Simulation summary

| Formula | System | Functional | Result |
|---|---|---|---|
| CsCl-type ThTe | face: (1 0 0) | r2SCAN+rVV10 | surface energy γ of the (100) face with its energetically favored termination 0.75 J/m²; WF of the (100) termination with the lowest surface energy 5.01 eV |
| half-Heusler YNiSb | face: (1 0 0) | r²SCAN | surface energy γ of the (100) face with its energetically favored termination 0.73 J/m² |